| Crystal | Space group | Case | Theory | Remark | Result |
|---|---|---|---|---|---|
| Mo-O bond breaking by HF(aq) in MoO$_3$ modeled as a MoO$_2$(OH)-OMoO$_2$OH cluster | - | 4 additional explicit waters, etchant concentration 1 mol/L, via initial coordination of the entering group to the metal | PBE0-D3(BJ)/SMD//B3LYP-D4 | this method missed its lab check; the change with temperature is unreliable; the metal has fewer neighbors than in many solids, so may react far more easily than its film; the metal may hold too few waters; ωB97M-V's barriers on metals are below measured ones; forms with a further bridge, which can be much lower, were left out | log10 of the Eyring rate per bond in s⁻¹ (80 °C, 1 mol/L of etchant) 5.3 |
| amorphous phase of In-Ga-Zn-O with 10:1:1 cation stoichiometry | - | In atom (neighbours O at 2.11, 2.14, 2.15, 2.25 and 2.31 Å; H at 1.87 Å; nearest metal In at 2.95 Å; 1.87 Å from the defect) at interstitial H (charge -1; as H on metal; nearest metals In at 1.9 Å, In at 2.2 Å, Ga at 2.9 Å, Zn at 2.9 Å and In at 3.1 Å) | r2SCAN ΔSCF | not checked against measurements; a learned potential made the glass; usually not the lowest form at this charge; without the cell's charged background, about 0.2 eV higher per unit of positive charge | core-level In 3d binding-energy shift (relative to its element's mean in the defect-free film) 0.01 eV |
| SiC (silicon carbide) | P6$_3$mc, #186 | tantalum on the silicon sublattice at the Si core of a basal 30° Shockley partial, 4H polytype, Burgers vector 1/3⟨1-100⟩, line along ⟨11-20⟩, glide plane (0001), core structure: glide set, with its core atoms paired along the line, one defect per 12.3 Å of line | r²SCAN | - | distance from Ta to its nearest atom (at the core, charge +1) 2.00 Å; Löwdin charge of Ta (at the core, charge +1) 1.26 e; distance of its best site from the core's centre (charge +1) 2.6 Å; excess Voronoi volume of its best site in the clean core (charge +1) 3.3 % |
| W (tungsten) | Im$\bar{3}$m, #229 | ordered alloy formed by replacing 1 out of every 16 W atoms with Cr, neutral W$_{15}$Cr supercell, space group Pm-3m, uniaxial tension along [100], transverse stresses relaxed | r²SCAN | run without spin, though a magnetic state lies lower at the highest stress | volume change (at 1% tensile strain) 0.5 %; volume change (at 2.5% tensile strain) 1.1 %; volume change (at 5% tensile strain) 2.2 %; volume change (at 7.5% tensile strain) 3.3 %; volume change (at 10% tensile strain) 4.1 %; volume change (at 12.5% tensile strain) 4.7 % |